First-principles data

DFT (LDA) gives Sr₂TiNbO₆ (I4/m) a mean atomic volume of 12.0 A^3/atom.

HSEsol gives NiSn (P6₃/mmc) (uniaxial strain ∥ [0001]: +1.5%, transverse dimensions constant) (remark: without LO-TO splitting) a highest optical phonon frequency at Γ of 258 cm⁻¹.

hybrid DFT (HSE06) gives Nb₂V₃Fe (R-3m) a heat of formation of 0.04 eV atom⁻¹.

hybrid DFT (HSE06) predicts that Y₃MgPt₄Sb₄ (P-43m) (remark: doubtful: it includes the strain energy of another functional's geometry) has an excess enthalpy over a mechanical mixture of F-43m MgPtSb and F-43m YPtSb of 31.69 meV/atom.

When P2S3 (phase not stated) is measured, the formation enthalpy is -19.2 kcal/mol (relative to white phosphorus). PET-OMat-S+D3(BJ) (machine-learned potential) predicts that P₂S₃ (Pnma) has a heat of formation of -0.14 eV atom⁻¹.

HSE03 predicts that Tl₃AsSe₃ (R3m) has a softest optical mode frequency at q = 0 (negative if unstable) of 18.46 cm⁻¹.

HSE06+D3(BJ) gives Hf2SnS2Se4 (P3m1) (+1.5% biaxial strain in the (0001) plane) a calculated energy band gap of 1.10 eV.

DFT (r2SCAN) gives BaLuO₆Br (P312) (remark: without LO-TO splitting) a highest optical phonon frequency at Γ of 633 cm⁻¹.

hybrid DFT (HSE06) predicts that YGaGe₂ (P4/mmm) has a mean atomic volume of 19.7 A^3/atom.

PBEsol+SOC predicts that Pt₃B₂ (R-3c) has a density of states within about 0.2 eV of the Fermi energy of 0.145 states/eV per atom.

AM05+U gives Ba₃FeBi₂O₉ (P-3m1) a calculated energy band gap of 0.00 eV.

DFT-PBEsol predicts that MgSn2S2Se (Immm) has a calculated energy band gap of 0.00 eV.

HSE06+D3(BJ) predicts that TiSn₂Se₆ (P-31m) has a K_0 of 41 GPa.

AM05 gives Co₄Ni₂AlIn₅ (I4/mmm) (remark: doubtful: it includes the strain energy of another functional's geometry) a heat of formation of -0.08 eV atom⁻¹.

DFT (r2SCAN) gives Al₄PAs₃ (R3m) an orientationally averaged effective hole mass (harmonic average) of 0.305 m_0.

hybrid DFT (HSE06) gives ZrTiC₂ (P-3m1) a heat of formation of -0.83 eV atom⁻¹.

DFT (r2SCAN) gives La₂Co₂PbSi (P4mm) a mass per unit volume of 7.561 g/cm3, an average nearest-neighbor distance of 2.699 Å, a unit cell dimension a of 4.487 Å, a lattice constant c of 6.881 Å and an avg. NN distance at the Pb site (4 neighbors) of 2.739 Å.

DFT-PBEsol gives AgCuHgSiSe4 (I-4) a K_0 of 64 GPa.

PET-OMat-S (machine-learned potential) predicts that CaRhP (P-6m2) has a second-order elastic constant C44 of 32.88 GPa, a Poisson's ratio ν_H in the Hill approximation of 0.294, a longitudinal acoustic velocity (polycrystalline average) of 5.604 km/s, an isotropic aggregate V_S of 3.029 km/s and an elastic Debye temperature θ_D of 372.3 K.

DFT (LDA) predicts that LaSc₃Se₄O₄ (C2) (remark: doubtful: it includes the strain energy of another functional's geometry) has an excess enthalpy over a mechanical mixture of Cmce ScSeO and Cmce LaSeO of 28.21 meV/atom.

DFT-PBEsol gives Mg2CdZn2Se5 (R3m) a second-order elastic constant C13 of 36.69 GPa, a second-order elastic constant C33 of 92.83 GPa, a second-order elastic constant C44 of 14.60 GPa, a Poisson's ratio ν_H in the Hill approximation of 0.348, a longitudinal acoustic velocity (polycrystalline average) of 4.133 km/s and an isotropic aggregate V_S of 1.993 km/s.

SCAN gives InZrCu₄ (F-43m) a density of states within about 0.2 eV of the Fermi energy of 0.562 states/eV per atom.

hybrid DFT (HSE06) gives Mn₂B₂Si (Cmmm) (under biaxial strain of -2.4% in the (001) plane, other dimensions fixed) a density of states within about 0.2 eV of the Fermi energy of 0.182 states/eV per atom, an elastic strain energy of 26.22 meV/atom and an avg. in-plane stress (+ = tension) of -22.54 GPa.

DFT-PBEsol predicts that CaCu₂Se₂ (P-3m1) has a second-order elastic constant C44 of -3.27 GPa.